Within r²SCAN, trigonal BaBiAsO6 (space group P312, #149) is found to have an electron DOS mass mde of 0.55 m_e, a 300 K effective density of conduction-band states NC of 1e+19 per cm³, an energy difference between the first and second conduction bands of 2.89 eV, a hole effective mass of 6.0 m_e, a hole density-of-states effective mass of 16 m_e and an effective valence band density of states (300 K) of 1.6e+21 per cm³. Within r²SCAN, tetragonal Pd4PtZn5 (space group P4/mmm, #123) is found to have a real part of the dielectric function at 633 nm of -5.9 and an ε2 at 633 nm of 11. orthorhombic Cs2Mn3Te4 (space group Ibam, #72) was studied in r2SCAN+rVV10, where its electron DOS mass mde equals 3.8 m_e, its 300 K effective density of conduction-band states NC equals 1.9e+20 per cm³, its energy offset of the next same-spin conduction band equals 0.01 eV, its hole effective mass equals 2.9 m_e, its hole density-of-states effective mass equals 4.4 m_e and its effective valence band density of states (300 K) equals 2.3e+20 per cm³. Within r²SCAN, tetragonal Mg2Ni3IrSi4 (space group P-4m2, #115) is found to have a dip position in the reflection spectrum of 630 nm and a reflectance at the dip of 56 %. monoclinic Eu2SiS4 (space group P21/m, #11) was studied in r2SCAN shifted to the HSE06 gap, where its refractive index at 589 nm for light polarized along b equals 2.44, its refractive index nearly perpendicular to (100) at a wavelength of 589 nm equals 2.45 and its refractive index (589 nm, 5° from c) equals 2.82. Within r2SCAN+rVV10, monoclinic NiPSe3 (space group C2/m, #12) is found to have a largest magnetic moment from the spin density integrated over an atomic sphere of 1.32 μB. monoclinic La2Zn2Ge (space group C2/m, #12) was studied in r²SCAN, where its σ_abs/V for a small spherical nanoparticle in water at λ = 400–700 nm equals 14 μm²/μm³ and its σ_abs/V for a small spherical nanoparticle in water at λ = 700–1350 nm equals 4.2 μm²/μm³. orthorhombic CaRu2Ga3 (space group Cmcm, #63) was studied in r²SCAN, where its Ca-site Vzz equals -2.77 ×10²¹ V/m², its ηQ(Ca) equals 0.57, its Ca quadrupolar coupling constant CQ (absolute value) equals 2.74 MHz, its highest-frequency Ca NQR line equals 0.566 MHz, its Ru-site Vzz equals -10.2 ×10²¹ V/m² and its ηQ(Ru) equals 0.00.